Simulation summary

The band of the antisymmetric C-H stretch of CH3 bonded to N (the lower in wavenumber of 2 such; 4 modes per cell) at the reacting site after the step O-H* + Hf(NEtMe)4 → O-Hf(NEtMe)3* + HNEtMe on 2×1-reconstructed (100) face of silicon with each row consisting of identically oriented OH–Si–Si–H dimers (A_cell = 1.2 nm²) was studied in rev-vdW-DF2 (remark: not checked against measurements; the product may have lower forms), where its infrared intensity (per cell, field normal to the surface) equals 27 km/mol.